Simulation summary

r2SCAN meta-GGA predicts that a neutral vacancy on the Ag sublattice (site 6 of 7) in Pt$_{5}$Ag$_{7}$ [Pm] (36-atom cell, Ag-rich) has a defect formation enthalpy ΔH$_{f}$ of 1.14 eV. HSE06 hybrid DFT gives a neutral vacancy on the Ga sublattice (site 2 of 5) in Sc$_{3}$ZrGa$_{12}$ [P4/mmm] (32-atom cell, from the pure elements) (remark: doubtful: it includes the strain energy of another functional's geometry) a defect formation enthalpy ΔH$_{f}$ of 0.69 eV. DFT (PBEsol) gives a neutral vacancy on the Si sublattice in Hf$_{5}$C$_{3}$Si$_{2}$ [C2/m] (30-atom cell, from the pure elements) a defect formation enthalpy ΔH$_{f}$ of 2.56 eV. LAK predicts that a neutral H interstitial defect in Sn$_{3}$Si$_{5}$C$_{2}$Ge$_{6}$ [P1] (32-atom cell, from the pure elements) (remark: doubtful: it includes the strain energy of another functional's geometry) has a defect formation enthalpy ΔH$_{f}$ of -0.80 eV. r2SCAN meta-GGA gives a neutral vacancy on the Pt sublattice (site 2 of 5) in MoPt$_{12}$In$_{3}$ [P4/mmm] (32-atom cell, from the pure elements) a defect formation enthalpy ΔH$_{f}$ of 1.31 eV. r²SCAN-L gives a neutral K vacancy in KNa2Au3As2 [R-3m] (32-atom cell, from the pure elements) (remark: doubtful: it includes the strain energy of another functional's geometry) a defect formation enthalpy ΔH$_{f}$ of 1.82 eV. r2SCAN meta-GGA gives a neutral Ge self-interstitial in SrCaCuGe$_{2}$Si [Fmmm] (24-atom cell, from the pure elements) a defect formation enthalpy ΔH$_{f}$ of 1.92 eV. BEEF-vdW predicts that a neutral vacancy on the S sublattice (site 6 of 6) in HfZrPtS$_{6}$ [P3m1] (36-atom cell, from the pure elements) (remark: doubtful: it includes the strain energy of another functional's geometry) has a defect formation enthalpy ΔH$_{f}$ of 3.51 eV.